First-principles data

At the r²SCAN level, CaIn3Sn2 (space group Cmmm) shows a bandgap calculated with spin–orbit coupling (SOC) of 0.00 eV.

At the r²SCAN+rVV10 level, K4Os2OCl10 (space group I4/mmm, No. 139) shows a mean atomic volume of 24.8 Å³ per atom.

At the r²SCAN level, Pt3Ag3Au (space group P63/m, No. 176) shows an unscreened Drude plasma energy of 4.34 eV, an unscreened plasma energy (minimum over polarisation directions) of 3.99 eV, a position of the lowest plasmon resonance of 23.56 eV, a Q_LSP (−ε′/ε″) at 633 nm of 0.60, an αs (opaque sample) of 32 % and a VLT (10 nm film) of 26 %.

At the r²SCAN+U+rVV10 level, RbCr2Cl6 (space group P-31m, No. 162) shows a valence band effective density of states Nv at room temperature of 9.5e+20 cm⁻³, a VB1–VB2 splitting in the spin channel of the VBM of 1.77 eV and a ΔE to VB top of opposite spin of 2.82 eV.

At the r²SCAN level, TlGeF5 (space group C2/c) shows an avg. Bader vol. (Tl) of 28.9 Å³, an avg. Bader vol. (Ge) of 5.6 Å³ and an avg. Bader vol. (F) of 14.8 Å³.

According to r²SCAN, Sc6Pd5Ge (space group Immm, No. 71) has an absorption cross section per unit volume of a small sphere in water from 400 to 700 nm of 26 μm²/μm³ and an absorption cross section per unit volume of a small sphere in water from 700 to 1350 nm of 7.7 μm²/μm³.

At the r²SCAN+U level, Li2VF5·H2O (space group P-1) shows a conduction-band density-of-states effective mass of 36 mₑ, a Nc at room temperature of 5.3e+21 cm⁻³, a splitting between the lowest CB and the next like-spin CB of 0.00 eV, an energy of the opposite-spin conduction band minimum above the CBM of 1.25 eV, a valence-band hole effective mass of 38 mₑ and a density of states effective mass of holes of 13 mₑ.

According to r²SCAN+rVV10, GaSe2 (space group P-1, No. 2) has a single-crystal elastic constant C45 of -2.4 GPa, a single-crystal elastic constant C46 of -6.3 GPa and a single-crystal elastic constant C56 of -0.2 GPa.